Calculated properties

With r²SCAN, we obtain for an In atom (bonded to 6 O at 2.07 to 2.25 Å) in InGaZnO4 in a low-density amorphous state at 5.53 g/cm³ (undefected host, quenched structure no. 5) (remark: such values missed their lab check, which had only other elements; a learned potential made the glass; the sign means little, as η is near 1) a ¹¹⁵In NMR quadrupolar coupling parameter C_Q of -153 MHz and an electric field gradient asymmetry parameter of 0.94. With r2SCAN with semicore states, we obtain for an In atom (bonded to 6 O at 2.01 to 2.39 Å) in amorphous In-Ga-Zn oxide (In:Ga:Zn = 1:4:1) (defect-free, quenched sample 1) (remark: such values missed their lab check, which had only other elements; a learned potential made the glass) a ¹¹⁵In NMR quadrupolar coupling parameter C_Q of -335 MHz. With r²SCAN, we obtain for an In atom (bonded to 4 O and 1 H; to 5 O without the defect; 2.03 Å from the defect) at an O vacancy holding one H (charge +1; as H on metal; the missing O was bonded to 1 In, 1 Ga and 2 Zn; nearest metals Ga at 1.7 Å, In at 2.2 Å, Zn at 2.9 Å, Zn at 3.0 Å and Zn at 3.0 Å) in amorphous indium gallium zinc oxide with an atomic ratio of In:Ga:Zn = 3:1:2 (remark: such values missed their lab check, which had only other elements; a learned potential made the glass; includes a lasting rearrangement of the glass; the sign means little, as η is near 1) a ¹¹⁵In NMR quadrupolar coupling parameter C_Q of 279 MHz and an electric field gradient asymmetry parameter of 0.92. With r2SCAN with semicore states, we obtain for an In atom (bonded to 5 O at 2.04 to 2.20 Å) (the lower in coupling of 2 such) in amorphous indium gallium zinc oxide with an atomic ratio of In:Ga:Zn = 1:1:2 (undefected host, quenched structure no. 5) (remark: such values missed their lab check, which had only other elements; a learned potential made the glass) a ¹¹⁵In NMR quadrupolar coupling parameter C_Q of -248 MHz. With LAK on r2SCAN geometries, we obtain for an In atom (bonded to 5 O; 2.87 Å from the defect) at an O vacancy (charge +2; the missing O was bonded to 3 In and 1 Zn; nearest metals Zn at 2.1 Å, In at 2.2 Å, In at 2.8 Å, In at 2.9 Å and Ga at 3.1 Å) in amorphous indium gallium zinc oxide with an atomic ratio of In:Ga:Zn = 2:1:1 (remark: such values missed their lab check, which had only other elements; a learned potential made the glass; includes a lasting rearrangement of the glass) a ¹¹⁵In NMR quadrupolar coupling parameter C_Q of 341 MHz. With LAK on r2SCAN geometries, we obtain for an In atom (bonded to 5 O; 3.99 Å from the defect) at an O vacancy (charge +2; the missing O was bonded to 4 Ga; nearest metals Ga at 2.2 Å, Ga at 2.2 Å, Ga at 2.5 Å, Ga at 2.7 Å and Ga at 3.5 Å) in indium gallium oxide (amorphous, 1 In per 5 Ga) (remark: such values missed their lab check, which had only other elements; a learned potential made the glass) a ¹¹⁵In NMR quadrupolar coupling parameter C_Q of 389 MHz. Calculations on an In atom (bonded to 5 O; 3.22 Å from the defect) at interstitial H (charge -1; as a hydroxyl; nearest metals In at 2.6 Å, In at 2.6 Å, In at 2.8 Å, In at 2.9 Å and In at 3.0 Å) in amorphous indium gallium zinc oxide with an atomic ratio of In:Ga:Zn = 10:1:1 with LAK on r2SCAN geometries (remark: such values missed their lab check, which had only other elements; a learned potential made the glass; it may ionize in a larger cell; metals trap two of the electrons, and in HSE06 such forms are almost never as stable as charge +1; includes a lasting rearrangement of the glass) yield a ¹¹⁵In NMR quadrupolar coupling parameter C_Q of 218 MHz. Calculations on an In atom (bonded to 5 O at 2.10 to 2.24 Å) in amorphous In-Ga oxide (In:Ga = 1:1) (defect-free, quenched sample 4) with r2SCAN with semicore states (remark: such values missed their lab check, which had only other elements; a learned potential made the glass) yield a ¹¹⁵In NMR quadrupolar coupling parameter C_Q of 274 MHz. Calculations on an In atom (bonded to 5 O at 2.00 to 2.51 Å) in amorphous indium gallium zinc oxide with an atomic ratio of In:Ga:Zn = 4:1:1 (undefected host, quenched structure no. 3) with r²SCAN (remark: such values missed their lab check, which had only other elements; a learned potential made the glass) yield a ¹¹⁵In NMR quadrupolar coupling parameter C_Q of -380 MHz and an electric field gradient asymmetry parameter of 0.53. Calculations on an In atom (bonded to 5 O; 4.00 Å from the defect) at an O vacancy holding one H (charge +1; as H on metal; the missing O was bonded to 1 In and 3 Zn; nearest metals Zn at 1.9 Å, Zn at 2.0 Å, In at 2.3 Å, Zn at 2.4 Å and Zn at 3.1 Å) in indium zinc oxide (amorphous, 1 In per 3 Zn) with r²SCAN (remark: such values missed their lab check, which had only other elements; a learned potential made the glass) yield a ¹¹⁵In NMR quadrupolar coupling parameter C_Q of 164 MHz and an electric field gradient asymmetry parameter of 0.63. Calculations on an In atom (bonded to 6 O; 2.85 Å from the defect) at interstitial H (charge -1; as a hydroxyl; nearest metals In at 2.3 Å, In at 2.6 Å, In at 2.7 Å, In at 2.8 Å and In at 3.0 Å) in In2O3 with an amorphous structure with HSE06 on r2SCAN geometries (remark: such values missed their lab check, which had only other elements; a learned potential made the glass; it may ionize in a larger cell; metals trap two of the electrons, and in HSE06 such forms are almost never as stable as charge +1; includes a lasting rearrangement of the glass) yield a ¹¹⁵In NMR quadrupolar coupling parameter C_Q of 341 MHz. With r²SCAN, we obtain for an In atom (neighbours O at 2.07, 2.09, 2.16 and 2.39 Å; H at 1.82 Å; nearest metal Zn at 3.03 Å; 1.82 Å from the defect) at interstitial H (charge -1; as H on metal; nearest metals In at 1.8 Å, Ga at 2.3 Å, Ga at 2.7 Å, Zn at 2.8 Å and Zn at 3.0 Å) in amorphous In-Ga-Zn oxide (In:Ga:Zn = 4:2:3) (remark: such values missed their lab check, which had only other elements; a learned potential made the glass; usually not the lowest form at this charge) a ¹¹⁵In NMR quadrupolar coupling parameter C_Q of 244 MHz and an electric field gradient asymmetry parameter of 0.22. Calculations on an In atom (bonded to 5 O; 2.74 Å from the defect) at interstitial H (charge -1; as H on metal; nearest metals Ga at 1.6 Å, In at 2.7 Å, Zn at 2.8 Å, In at 3.1 Å and Ga at 3.5 Å) in amorphous indium gallium zinc oxide with an atomic ratio of In:Ga:Zn = 2:2:1 with LAK on r2SCAN geometries (remark: such values missed their lab check, which had only other elements; a learned potential made the glass; usually not the lowest form at this charge; includes a lasting rearrangement of the glass) yield a ¹¹⁵In NMR quadrupolar coupling parameter C_Q of 212 MHz. With LAK on r2SCAN geometries, we obtain for an In atom (neighbours O at 2.05, 2.11, 2.15, 2.17 and 2.21 Å; nearest metal Zn at 2.99 Å; 2.37 Å from the defect) at an O vacancy (charge +2; the missing O was bonded to 3 In and 2 Zn; nearest metals Zn at 2.2 Å, In at 2.4 Å, In at 2.4 Å, Zn at 2.4 Å and In at 2.6 Å) in amorphous In-Zn oxide (In:Zn = 1:2) (remark: such values missed their lab check, which had only other elements; a learned potential made the glass; the sign means little, as η is near 1) a ¹¹⁵In NMR quadrupolar coupling parameter C_Q of 227 MHz and an electric field gradient asymmetry parameter of 0.97. With LAK on r2SCAN geometries, we obtain for an In atom (bonded to 5 O at 2.12 to 2.46 Å) in amorphous indium gallium zinc oxide with an atomic ratio of In:Ga:Zn = 1:1:4 (undefected host, quenched structure no. 1) (remark: such values missed their lab check, which had only other elements; a learned potential made the glass) a ¹¹⁵In NMR quadrupolar coupling parameter C_Q of -198 MHz. Calculations on an In atom (bonded to 5 O at 2.09 to 2.20 Å) in amorphous In-Ga oxide (In:Ga = 3:1) (defect-free, quenched sample 3) with r2SCAN with semicore states (remark: such values missed their lab check, which had only other elements; a learned potential made the glass; the sign means little, as η is near 1) yield a ¹¹⁵In NMR quadrupolar coupling parameter C_Q of -114 MHz. With HSE06 on r2SCAN geometries, we obtain for an In atom (neighbours O at 2.04, 2.04, 2.08 and 2.08 Å; nearest metal Zn at 3.22 Å; 2.37 Å from the defect) at an O vacancy (charge +2; the missing O was bonded to 4 In; nearest metals In at 2.2 Å, In at 2.4 Å, In at 2.4 Å, In at 2.4 Å and Zn at 3.6 Å) in amorphous In-Ga-Zn oxide (In:Ga:Zn = 5:1:3) (remark: such values missed their lab check, which had only other elements; a learned potential made the glass) a ¹¹⁵In NMR quadrupolar coupling parameter C_Q of 245 MHz and an electric field gradient asymmetry parameter of 0.58. Calculations on an In atom (bonded to 6 O; 3.84 Å from the defect) at interstitial H (charge -1; as a hydroxyl; nearest metals In at 2.3 Å, Zn at 2.3 Å, In at 2.4 Å, In at 2.5 Å and In at 2.9 Å) in indium zinc oxide (amorphous, 2 In per 1 Zn) with LAK on r2SCAN geometries (remark: such values missed their lab check, which had only other elements; a learned potential made the glass; it may ionize in a larger cell; metals trap two of the electrons, and in HSE06 such forms are almost never as stable as charge +1; includes a lasting rearrangement of the glass) yield a ¹¹⁵In NMR quadrupolar coupling parameter C_Q of 253 MHz. Calculations on an In atom (bonded to 5 O and 1 H; to 5 O without the defect; 1.99 Å from the defect) at an O vacancy holding two H (charge +2; as one H on metal and a hydroxyl; the missing O was bonded to 3 In; nearest metals In at 1.8 Å, In at 2.5 Å, In at 2.7 Å, Zn at 3.3 Å and In at 3.5 Å) in amorphous indium gallium zinc oxide with an atomic ratio of In:Ga:Zn = 3:1:1 with r²SCAN (remark: such values missed their lab check, which had only other elements; a learned potential made the glass) yield a ¹¹⁵In NMR quadrupolar coupling parameter C_Q of 202 MHz and an electric field gradient asymmetry parameter of 0.45.